Calculated properties

Q: What does r²SCAN+rVV10 give for SnTl₂As₂O₆ (space group P3̄m1)?
A: The net magnetization is 0.0 μB/atom.

Q: What does RPBE give for δ-WC(101̄0) surface?
A: The energy of oxygen adsorption with the revised Perdew–Burke–Ernzerhof (RPBE) functional is -1.35 eV, the energy of carbon adsorption with the revised Perdew–Burke–Ernzerhof (RPBE) functional is 0.27 eV and the difference in energy of adsorption (C minus O) at the GGA-RPBE level is 1.619 eV.

Task: estimate the r2SCAN meta-GGA result for Ag2BeSnTe4 (space group I-42m).
Answer: crystal density 5.84 g/cm³, E_compound − E_competing phases 33 meV/atom and cohesive energy Ec 2.94 eV/atom

Q: What does r²SCAN, against HSE06's band edges give for interstitial Cu in LuTa3O9 (space group P21/m)?
A: The donor ionisation energy (EC − ED) is 0.18 eV and the deepest defect energy level (above the VBM or below the CBM, whichever is closer) is 2.33 eV.

Q: What does DFT (PBEsol) give for Ni₃BaSi₂(0001) surface (space group P6₃/mmc) (no spin)?
A: The WF is 1.9 eV.

Task: estimate the DFT (PBEsol) result for Fe5Si2B (space group I4/mcm) (remark: the magnetic order is undecided).
Answer: maximum local moment m_max 1.80 Bohr magnetons, magnetisation μ0M 1.12 T, absolute value of the spin polarization at EF 36 % and energy of the lowest non-ferromagnetic order relative to the ferromagnetic state 0.0 meV per magnetic atom

Q: What does r2SCAN meta-GGA give for Ta₃HoO₉ (space group P2₁/m)?
A: The shear modulus μ is 94 GPa and the Young's modulus is 235 GPa.

Task: estimate the r²SCAN+rVV10 result for In₂La₆O (space group Fm3̄m).
Answer: elongation of the equilibrium morphology 1, flatness of the Wulff polyhedron 1, area fraction of the dominant facet family in the Wulff shape 31 %, Wulff-shape surface energy Σγ_hkl A_hkl/ΣA_hkl 0.927 J/m², energy of formation for a particle 5 nanometres in size -0.770 eV/atom and Wulff shape sphericity Ψ 0.96

Q: What does the study of adsorption in HSE06 (starting from r²SCAN+rVV10's structures) give for the (010) surface of HgZn2Se3 (space group Cc)?
A: The ΔE_O* (HSE06) is 2.57 eV, the ΔE_S* (HSE06) is 0.94 eV and the ΔΔE_ads(O − S) from HSE06 hybrid DFT is 1.63 eV.

Task: estimate the r²SCAN+U result for NiMgSiO₄ (space group Pnma).
Answer: crystal density 4.04 g/cm³ and E_compound − E_competing phases -13 meV/atom

Task: estimate the the study of doping limits (r²SCAN+rVV10, against HSE06's band edges) result for YSbSe₃ (space group P2₁/m).
Answer: n-type Fermi-level limit below EC 0.30 eV, p-type dopability limit above the valence band edge -0.08 eV and max(n-type doping limit below CBM, p-type doping limit above VBM) 0.30 eV

Task: estimate the RPBE result for the (130) surface of Ti4GaN2 (space group Cmcm).
Answer: energy of oxygen adsorption with the revised Perdew–Burke–Ernzerhof (RPBE) functional -2.396 eV